At the HSE06 level, LuNi₂B₂C (I4/mmm) (r2SCAN structure) shows an areal ballistic conductance for transport normal to the (001) plane of 0.694 ×10¹⁵ S/m², an areal ballistic conductance for transport normal to the (100) plane of 0.755 ×10¹⁵ S/m², an areal ballistic conductance for transport normal to the (110) plane of 0.821 ×10¹⁵ S/m², an areal ballistic conductance for transport normal to the (101) plane of 0.760 ×10¹⁵ S/m² and an areal ballistic conductance for transport normal to the (111) plane of 0.810 ×10¹⁵ S/m².
At the LAK level, CaIr2Ge2 (I4/mmm) (r2SCAN structure) shows an areal ballistic conductance for transport normal to the (001) plane of 0.473 ×10¹⁵ S/m², an areal ballistic conductance for transport normal to the (100) plane of 0.359 ×10¹⁵ S/m², an areal ballistic conductance for transport normal to the (110) plane of 0.343 ×10¹⁵ S/m², an areal ballistic conductance for transport normal to the (101) plane of 0.377 ×10¹⁵ S/m² and an areal ballistic conductance for transport normal to the (111) plane of 0.353 ×10¹⁵ S/m².
According to r2SCAN with spin–orbit coupling, BaAl2Ge2 (Pnma) (r2SCAN structure, axes b < a < c) (remark: its Fermi surface is small, so slight doping could change this greatly) has an areal ballistic conductance for transport normal to the (111) plane of 0.0326 ×10¹⁵ S/m².
According to r2SCAN with spin–orbit coupling, BaPt (P63/mmc) (r2SCAN structure) has an areal ballistic conductance for transport normal to the (0001) plane of 0.128 ×10¹⁵ S/m², an areal ballistic conductance for transport normal to the (101̄0) plane of 0.130 ×10¹⁵ S/m², an areal ballistic conductance for transport normal to the (112̄0) plane of 0.130 ×10¹⁵ S/m² and an areal ballistic conductance for transport normal to the (101̄1) plane of 0.141 ×10¹⁵ S/m².
According to LAK, Y₂Zn₁₇ (R3̄m) (r2SCAN structure) has an areal ballistic conductance for transport normal to the (0001) plane of 0.379 ×10¹⁵ S/m², an areal ballistic conductance for transport normal to the (101̄0) plane of 0.371 ×10¹⁵ S/m², an areal ballistic conductance for transport normal to the (112̄0) plane of 0.367 ×10¹⁵ S/m² and an areal ballistic conductance for transport normal to the (101̄1) plane of 0.377 ×10¹⁵ S/m².
At the PBEsol level, LaPd (Cmcm) (remark: not checked against measurements) shows an areal ballistic conductance for transport normal to the (111) plane of 0.664 ×10¹⁵ S/m² and an average Sharvin conductance per unit area over all plane orientations of 0.622 ×10¹⁵ S/m².
At the PBEsol level, RhTe₂ (Pa3̄) (r2SCAN structure) shows an areal ballistic conductance for transport normal to the (001) plane of 0.511 ×10¹⁵ S/m², an areal ballistic conductance for transport normal to the (110) plane of 0.517 ×10¹⁵ S/m² and an areal ballistic conductance for transport normal to the (111) plane of 0.506 ×10¹⁵ S/m².
According to PBEsol, La₂Rh₂In (P4/mbm) (r2SCAN structure) has an areal ballistic conductance for transport normal to the (001) plane of 0.388 ×10¹⁵ S/m², an areal ballistic conductance for transport normal to the (100) plane of 0.262 ×10¹⁵ S/m², an areal ballistic conductance for transport normal to the (110) plane of 0.265 ×10¹⁵ S/m², an areal ballistic conductance for transport normal to the (101) plane of 0.378 ×10¹⁵ S/m² and an areal ballistic conductance for transport normal to the (111) plane of 0.365 ×10¹⁵ S/m².
At the r2SCAN level, Ta3Be2 (P4/mbm) (r2SCAN structure) shows an areal ballistic conductance for transport normal to the (001) plane of 0.947 ×10¹⁵ S/m², an areal ballistic conductance for transport normal to the (100) plane of 0.701 ×10¹⁵ S/m², an areal ballistic conductance for transport normal to the (110) plane of 0.664 ×10¹⁵ S/m², an areal ballistic conductance for transport normal to the (101) plane of 0.915 ×10¹⁵ S/m² and an areal ballistic conductance for transport normal to the (111) plane of 0.881 ×10¹⁵ S/m².
At the HSE06 level, Rh3Te2 (Cmcm) (r2SCAN structure, axes a < c < b) shows an areal ballistic conductance for transport normal to the (001) plane of 0.389 ×10¹⁵ S/m², an areal ballistic conductance for transport normal to the (100) plane of 0.629 ×10¹⁵ S/m², an areal ballistic conductance for transport normal to the (010) plane of 0.377 ×10¹⁵ S/m², an areal ballistic conductance for transport normal to the (110) plane of 0.608 ×10¹⁵ S/m², an areal ballistic conductance for transport normal to the (101) plane of 0.580 ×10¹⁵ S/m² and an areal ballistic conductance for transport normal to the (011) plane of 0.378 ×10¹⁵ S/m².
At the r2SCAN level, CaAu₂Ge₂ (I4/mmm) (r2SCAN structure) shows an areal ballistic conductance for transport normal to the (001) plane of 0.637 ×10¹⁵ S/m², an areal ballistic conductance for transport normal to the (100) plane of 0.471 ×10¹⁵ S/m², an areal ballistic conductance for transport normal to the (110) plane of 0.457 ×10¹⁵ S/m², an areal ballistic conductance for transport normal to the (101) plane of 0.496 ×10¹⁵ S/m² and an areal ballistic conductance for transport normal to the (111) plane of 0.476 ×10¹⁵ S/m².
According to PBEsol, Rh₂Ge (Pnma) (r2SCAN structure, axes b < a < c) has an areal ballistic conductance for transport normal to the (001) plane of 0.554 ×10¹⁵ S/m², an areal ballistic conductance for transport normal to the (100) plane of 0.518 ×10¹⁵ S/m², an areal ballistic conductance for transport normal to the (010) plane of 0.484 ×10¹⁵ S/m², an areal ballistic conductance for transport normal to the (110) plane of 0.496 ×10¹⁵ S/m², an areal ballistic conductance for transport normal to the (101) plane of 0.543 ×10¹⁵ S/m² and an areal ballistic conductance for transport normal to the (011) plane of 0.524 ×10¹⁵ S/m².